* tetragonal Y2BiO2 (001)/cubic MgAl2O4 (100) contact: r2SCAN+rVV10 with HSE06 band edges (remark: this method failed a lab check: a barrier's change between two metals on one substrate) electron barrier 3.28 eV, hole barrier 3.99 eV
* Pnma NiSi(001) on Pnma SrIn2O4(101), fit 4: r2SCAN+rVV10 with HSE06 band edges (remark: this method failed a lab check: a barrier's change between two metals on one substrate) electron barrier -0.110 eV, hole barrier 3.60 eV
* cubic LaSe (100)/tetragonal BaSe3 (100) contact: r2SCAN+rVV10 with HSE06 band edges (remark: this method failed a lab check: a barrier's change between two metals on one substrate) electron barrier 1.16 eV, hole barrier 0.699 eV
* Pd in contact with Si (100): r2SCAN with HSE06 band edges electron barrier 0.617 eV, hole barrier 0.502 eV [measured: Pd on Si: Schottky barrier for electrons = 0.71 eV ((111) face, n-type, not corrected for image-force lowering, internal photoemission yield), Schottky barrier for holes = 0.488 eV (p-type, I-V)]
* orthorhombic BaPd (111)/orthorhombic TlAgTe (100) contact: r2SCAN+rVV10 with HSE06 band edges (remark: this method failed a lab check: a barrier's change between two metals on one substrate) electron barrier -0.0276 eV, hole barrier 0.907 eV
* V (110) on MgF2 (100) (rutile type): r2SCAN+rVV10 with HSE06 band edges electron barrier 2.56 eV
* body-centered cubic Ta (110)/trigonal Sm2O2Se (01-11) contact: r2SCAN+rVV10 with HSE06 band edges (remark: this method failed a lab check: a barrier's change between two metals on one substrate; 4f levels left out) electron barrier 0.475 eV, hole barrier 2.50 eV
* CuAu-type NbIr (101)/monoclinic Ga2O3 (100) contact: r2SCAN+rVV10 with HSE06 band edges (remark: this method failed a lab check: a barrier's change between two metals on one substrate) electron barrier 0.142 eV, hole barrier 4.03 eV